DFT results

- HfTi2VO8 [P2]: rSCAN maximum spin magnetic moment on a single atom 0.953 Bohr magnetons
- Ba3Co2MoO9 [P63/mmc]: PBE+U maximum spin magnetic moment on a single atom 0.000 Bohr magnetons
- vanadium(III) oxide chloride, freestanding sheet: DFT-r2SCAN maximum spin magnetic moment on a single atom 1.877 Bohr magnetons
- MnFeIn4O8 [F-43m], -1% equibiaxial strain in (001): DFT-PBEsol (remark: not the ground state) maximum spin magnetic moment on a single atom 4.382 Bohr magnetons, strain energy Es 1.602 meV per atom, average of the two in-plane principal stresses (tension taken as positive) -1.826 GPa